Simulation summary

Si-H bond cleavage in SiH(GeH3)F-H (a cluster model of SiGe) by F⁻ in aqueous solution, 1 M etchant, 3 more waters treated explicitly, associative channel; ωB97M-V/C-PCM//B3LYP-D4 (remark: this method missed its lab check; no saddle was found, so a constrained structure stands in for it; in ωB97M-V/SMD it lies below a neighboring minimum, so is no barrier from that side); ΔG‡(TS1) vs. separated reactants (Si–F formation, 25 °C): 38.0 kJ/mol
aqueous-phase water attack that cleaves the Si-O bond of a low-k carbon-doped oxide model (the Si(CH3)2(OH)-OSi(OH)3 cluster), associative reaction in pure water with 3 more waters included explicitly; LC-ωPBE-D3(BJ)/SMD//B3LYP-D4 (remark: this method missed its lab check; in ωB97M-V/SMD it lies below a neighboring minimum, so is no barrier from that side); G_rel of the 1st TS (Si–O formation with 2-fold H transfer, 25 °C, separated reactants as reference): 116.5 kJ/mol; relative Gibbs energy of TS2 (hydrogen transfer, 25 °C, separated reactants as zero): 114.3 kJ/mol
oxidation of the Si-Si bond in the silicon cluster model SiH2(OH)-SiH2OH by H2O2 in aqueous solution, 3 more waters included explicitly, 1 mol dm⁻³ etchant, oxidation proceeds stepwise; r2SCAN-D4/SMD//B3LYP-D4 (remark: this method missed its lab check; in ωB97M-V/SMD it lies below a neighboring minimum, so is no barrier from that side); G_rel of the 1st TS (Si–O formation with 3-fold H transfer, 25 °C, separated reactants as reference): 63.6 kJ/mol; free energy of the second transition state (2 hydrogen transfers) with respect to the isolated reactants at 25 °C: 63.5 kJ/mol
Si-F bond breaking on halogen-etched silicon with H2O as the attacking species (Si(SiH3)3-F cluster, aq.), associative reaction in pure water with 6 more waters included explicitly; ωB97M-V/C-PCM//B3LYP-D4 (remark: this method missed its lab check; no saddle was found, so a constrained structure stands in for it); ΔG‡(TS1) vs. separated reactants (Si–O formation, 25 °C): 39.8 kJ/mol
H3PO4-assisted hydrolysis of the Si–N bond in the silicon nitride cluster model Si(NHSiH3)2F-NHSiH3 in aqueous solution, 1 M etchant, 3 more waters treated explicitly, associative channel; ωB97M-V/SMD//B3LYP-D4 (remark: this method missed its lab check; the vibrations don't confirm a saddle); ΔG‡(TS1) vs. separated reactants (Si–O formation, 25 °C): 42.1 kJ/mol
cleavage of the Si–O bond in the borosilicate glass model cluster SiF3-OB(OH)2 by aqueous H3PO4, 1 M etchant, 3 more waters treated explicitly, associative channel; LC-ωPBE-D3(BJ)/SMD//B3LYP-D4 (remark: this method missed its lab check; in ωB97M-V/SMD it lies below a neighboring minimum, so is no barrier from that side); ΔG‡(TS1) vs. separated reactants (Si–O formation, 25 °C): 31.5 kJ/mol; ΔG‡ for H transfer via TS3 measured from the separated reactants at 25 °C: 5.7 kJ/mol; Gibbs free energy of the fourth transition state (H transfer) relative to the separated reactants at 25 °C: 18.1 kJ/mol; Gibbs energy of the fifth transition state relative to the separated reactants (Si-O breaks and H transfer, 25 °C): 24.7 kJ/mol
aqueous cleavage of the Si-H bond of Si-H on the dimer of a nine-atom cage cut from Si(100) and capped with H (a cluster model of silicon) by water, associative reaction in pure water with 3 more waters included explicitly; ωB97M-V/C-PCM//B3LYP-D4 (remark: this method missed its lab check; in ωB97M-V/SMD it lies below a neighboring minimum, so is no barrier from that side); G_rel of the 1st TS (Si–O formation with 2-fold H transfer, 25 °C, separated reactants as reference): 127.3 kJ/mol
aqueous cleavage of the Si-O bond of Si(C3H7)(OH)2-OSiH3 (a cluster model of a low-k film or a silane's monolayer) by acid hydrolysis with H3O⁺, 1 M etchant, 3 more waters treated explicitly, associative channel; ωB97M-V/C-PCM//B3LYP-D4 (remark: this method missed its lab check; in ωB97M-V/SMD it lies below a neighboring minimum, so is no barrier from that side; probably too high, as the hydronium must stay beside the bond); G_rel of the 1st TS (Si–O formation with 2-fold H transfer, 25 °C, separated reactants as reference): 89.3 kJ/mol